r2SCAN predicts that ScCoNi<sub>2</sub>Ga<sub>4</sub> (R-3m) has an imaginary part of the dielectric constant due to interband transitions at 3 eV of 12 and an imaginary part of the dielectric constant due to interband transitions at 5 eV of 9.2.
r2SCAN gives Ti<sub>3</sub>Nb<sub>2</sub>Rh<sub>2</sub> (I4/mmm) an imaginary part of the dielectric constant due to interband transitions at 3 eV of 19 and an imaginary part of the dielectric constant due to interband transitions at 5 eV of 12.
r²SCAN+rVV10 predicts that NaBaAs2 (Pnma) has an imaginary part of the dielectric constant due to interband transitions at 3 eV of 11 and an imaginary part of the dielectric constant due to interband transitions at 5 eV of 7.7.
r2SCAN gives Ta<sub>3</sub>NbV<sub>8</sub> (P3m1) an imaginary part of the dielectric constant due to interband transitions at 3 eV of 20 and an imaginary part of the dielectric constant due to interband transitions at 5 eV of 17.
r²SCAN+rVV10 gives Rh<sub>2</sub>Se (Cmcm) an imaginary part of the dielectric constant due to interband transitions at 0.5 eV of 56, an imaginary part of the dielectric constant due to interband transitions at 0.75 eV of 52, an imaginary part of the dielectric constant due to interband transitions at 1 eV of 31, an imaginary part of the dielectric constant due to interband transitions at 1.25 eV of 29, an imaginary part of the dielectric constant due to interband transitions at 1.5 eV of 33 and an imaginary part of the dielectric constant due to interband transitions at 2 eV of 24.
r²SCAN+rVV10 predicts that SrCaBi (P4/nmm) has an imaginary part of the dielectric constant due to interband transitions at 0.5 eV of 0.57, an imaginary part of the dielectric constant due to interband transitions at 0.75 eV of 2.8, an imaginary part of the dielectric constant due to interband transitions at 1 eV of 7.0, an imaginary part of the dielectric constant due to interband transitions at 1.25 eV of 6.6, an imaginary part of the dielectric constant due to interband transitions at 1.5 eV of 5.5 and an imaginary part of the dielectric constant due to interband transitions at 2 eV of 7.1.
r2SCAN predicts that UPTe (I4/mmm) has an imaginary part of the dielectric constant due to interband transitions at 0.5 eV of 26, an imaginary part of the dielectric constant due to interband transitions at 0.75 eV of 22, an imaginary part of the dielectric constant due to interband transitions at 1 eV of 24, an imaginary part of the dielectric constant due to interband transitions at 1.25 eV of 22, an imaginary part of the dielectric constant due to interband transitions at 1.5 eV of 21 and an imaginary part of the dielectric constant due to interband transitions at 2 eV of 13.
r2SCAN predicts that Ca<sub>2</sub>ZnIn<sub>3</sub> (Cm) has an imaginary part of the dielectric constant due to interband transitions at 3 eV of 15 and an imaginary part of the dielectric constant due to interband transitions at 5 eV of 4.4.
r2SCAN gives Mg<sub>2</sub>Pd<sub>5</sub>Sb (Pbam) an imaginary part of the dielectric constant due to interband transitions at 0.5 eV of 73, an imaginary part of the dielectric constant due to interband transitions at 0.75 eV of 63, an imaginary part of the dielectric constant due to interband transitions at 1 eV of 37, an imaginary part of the dielectric constant due to interband transitions at 1.25 eV of 29, an imaginary part of the dielectric constant due to interband transitions at 1.5 eV of 28 and an imaginary part of the dielectric constant due to interband transitions at 2 eV of 19.
r2SCAN predicts that MnNi4Ga3 (R-3m) has an imaginary part of the dielectric constant due to interband transitions at 0.5 eV of 80, an imaginary part of the dielectric constant due to interband transitions at 0.75 eV of 26, an imaginary part of the dielectric constant due to interband transitions at 1 eV of 16, an imaginary part of the dielectric constant due to interband transitions at 1.25 eV of 11, an imaginary part of the dielectric constant due to interband transitions at 1.5 eV of 12 and an imaginary part of the dielectric constant due to interband transitions at 2 eV of 11.
r2SCAN predicts that CaAg<sub>8</sub>Al<sub>4</sub> (I4/mmm) has an imaginary part of the dielectric constant due to interband transitions at 0.5 eV of 101, an imaginary part of the dielectric constant due to interband transitions at 0.75 eV of 61, an imaginary part of the dielectric constant due to interband transitions at 1 eV of 36, an imaginary part of the dielectric constant due to interband transitions at 1.25 eV of 38, an imaginary part of the dielectric constant due to interband transitions at 1.5 eV of 30 and an imaginary part of the dielectric constant due to interband transitions at 2 eV of 16.
r2SCAN gives MgZnGa2 (P4/mmm) an imaginary part of the dielectric constant due to interband transitions at 3 eV of 7.6 and an imaginary part of the dielectric constant due to interband transitions at 5 eV of 1.9.
r2SCAN gives Ti<sub>8</sub>RhPd<sub>3</sub> (P4/mmm) an imaginary part of the dielectric constant due to interband transitions at 3 eV of 12 and an imaginary part of the dielectric constant due to interband transitions at 5 eV of 10.
r2SCAN predicts that NbV6Mo5 (Cmmm) has an imaginary part of the dielectric constant due to interband transitions at 3 eV of 23 and an imaginary part of the dielectric constant due to interband transitions at 5 eV of 15.
r2SCAN gives Cu<sub>5</sub>Au<sub>6</sub>Si (Immm) an imaginary part of the dielectric constant due to interband transitions at 0.5 eV of 113, an imaginary part of the dielectric constant due to interband transitions at 0.75 eV of 53, an imaginary part of the dielectric constant due to interband transitions at 1 eV of 26, an imaginary part of the dielectric constant due to interband transitions at 1.25 eV of 16, an imaginary part of the dielectric constant due to interband transitions at 1.5 eV of 9.7 and an imaginary part of the dielectric constant due to interband transitions at 2 eV of 7.0.
r2SCAN predicts that Mg14AgAl (P4/mmm) has an imaginary part of the dielectric constant due to interband transitions at 3 eV of 2.8 and an imaginary part of the dielectric constant due to interband transitions at 5 eV of 0.62.
r2SCAN gives Ir<sub>2</sub>NbSi (Cmcm) an imaginary part of the dielectric constant due to interband transitions at 0.5 eV of 18, an imaginary part of the dielectric constant due to interband transitions at 0.75 eV of 22, an imaginary part of the dielectric constant due to interband transitions at 1 eV of 28, an imaginary part of the dielectric constant due to interband transitions at 1.25 eV of 26, an imaginary part of the dielectric constant due to interband transitions at 1.5 eV of 30 and an imaginary part of the dielectric constant due to interband transitions at 2 eV of 31.
r2SCAN predicts that Ag<sub>8</sub>Zn<sub>2</sub>Al (C2/m) has an imaginary part of the dielectric constant due to interband transitions at 3 eV of 6.3 and an imaginary part of the dielectric constant due to interband transitions at 5 eV of 3.5.
r2SCAN gives SrCaPtAu (F-43m) an imaginary part of the dielectric constant due to interband transitions at 3 eV of 8.3 and an imaginary part of the dielectric constant due to interband transitions at 5 eV of 4.7.
r2SCAN gives YGa<sub>2</sub>Al (P4/mmm) an imaginary part of the dielectric constant due to interband transitions at 0.5 eV of 32, an imaginary part of the dielectric constant due to interband transitions at 0.75 eV of 12, an imaginary part of the dielectric constant due to interband transitions at 1 eV of 13, an imaginary part of the dielectric constant due to interband transitions at 1.25 eV of 21, an imaginary part of the dielectric constant due to interband transitions at 1.5 eV of 40 and an imaginary part of the dielectric constant due to interband transitions at 2 eV of 40.
r2SCAN predicts that TlRa2SbO6 (Fm-3m) has an imaginary part of the dielectric constant due to interband transitions at 3 eV of 1.3 and an imaginary part of the dielectric constant due to interband transitions at 5 eV of 2.1.
r2SCAN predicts that Sc<sub>2</sub>MgTiC (P4/mmm) has an imaginary part of the dielectric constant due to interband transitions at 0.5 eV of 30, an imaginary part of the dielectric constant due to interband transitions at 0.75 eV of 22, an imaginary part of the dielectric constant due to interband transitions at 1 eV of 21, an imaginary part of the dielectric constant due to interband transitions at 1.25 eV of 21, an imaginary part of the dielectric constant due to interband transitions at 1.5 eV of 15 and an imaginary part of the dielectric constant due to interband transitions at 2 eV of 17.
r2SCAN gives Sr<sub>2</sub>Pt<sub>4</sub>ZnIn<sub>3</sub> (P-4m2) an imaginary part of the dielectric constant due to interband transitions at 0.5 eV of 66, an imaginary part of the dielectric constant due to interband transitions at 0.75 eV of 49, an imaginary part of the dielectric constant due to interband transitions at 1 eV of 33, an imaginary part of the dielectric constant due to interband transitions at 1.25 eV of 23, an imaginary part of the dielectric constant due to interband transitions at 1.5 eV of 20 and an imaginary part of the dielectric constant due to interband transitions at 2 eV of 13.
r2SCAN gives ScCuSn (P6<sub>3</sub>mc) an imaginary part of the dielectric constant due to interband transitions at 0.5 eV of 1.9, an imaginary part of the dielectric constant due to interband transitions at 0.75 eV of 10, an imaginary part of the dielectric constant due to interband transitions at 1 eV of 21, an imaginary part of the dielectric constant due to interband transitions at 1.25 eV of 16, an imaginary part of the dielectric constant due to interband transitions at 1.5 eV of 15 and an imaginary part of the dielectric constant due to interband transitions at 2 eV of 31.